Simulation summary

rock-salt SnTe (space group Fm-3m), Cr substituting for Sn, 1 in 16 by DFT-HSE06 (remark: doubtful: the moment doesn't fit the electron count, so bands are partly filled on this k-mesh) -> theoretical energy of the lowest unoccupied state relative to the highest occupied state 0.000 eV, total spin magnetic moment of the cell 4.75 μ_B, highest spin moment of any atom 4.114 μ_B
In3GaAs3Sb (space group Pm) by DFT (LDA) -> theoretical energy of the lowest unoccupied state relative to the highest occupied state 0.000 eV
LiTiP2O7 (space group P21) by DFT-HSE06 -> theoretical energy of the lowest unoccupied state relative to the highest occupied state 3.178 eV, highest spin moment of any atom 0.771 μ_B
HfZrTiPd2Ni2As4 (space group No. 6), substitutional antimony impurity at the arsenic site (8-fold site), 1 in every 16 substituted by DFT (LDA) -> theoretical energy of the lowest unoccupied state relative to the highest occupied state 0.000 eV
CuHg2AlSe4 (space group No. 82), substitutional gallium impurity at the aluminum site, 1 in every 4 substituted by rVV10 -> theoretical energy of the lowest unoccupied state relative to the highest occupied state 0.000 eV
B3 beryllium telluride, substitutional rhodium impurity at the beryllium site, 1 in every 27 substituted by DD-r²SCANH -> theoretical energy of the lowest unoccupied state relative to the highest occupied state 1.256 eV, total spin magnetic moment of the cell 3 μ_B, highest spin moment of any atom 1.459 μ_B
Rb2LiTiCl6 (space group No. 164) by DFT-HSE06 -> theoretical energy of the lowest unoccupied state relative to the highest occupied state 2.565 eV, highest spin moment of any atom 0.865 μ_B
ordered Mg0.25Cd0.5Zn0.25Te (space group No. 160), substitutional antimony impurity at the tellurium site (next to 1 Cd and 3 Zn), 1 in every 16 substituted by DFT-HSE06 -> theoretical energy of the lowest unoccupied state relative to the highest occupied state 0.000 eV
skutterudite iridium triarsenide, substitutional nickel impurity at the iridium site, 1 in every 8 substituted by DFT-HSE06 -> theoretical energy of the lowest unoccupied state relative to the highest occupied state 0.000 eV
SrAs (space group Immm) by DFT-PBEsol -> theoretical energy of the lowest unoccupied state relative to the highest occupied state 0.000 eV
Ag2HgGeS2Se2 (space group Fmm2) by PBEsol+D3(BJ) -> theoretical energy of the lowest unoccupied state relative to the highest occupied state 0.000 eV
Nb6Mn3O11 (space group No. 164), neutral vacancy on the manganese sublattice (6-fold site), 40-atom host supercell by DFT-PBEsol (remark: not the ground state) -> theoretical energy of the lowest unoccupied state relative to the highest occupied state 0.000 eV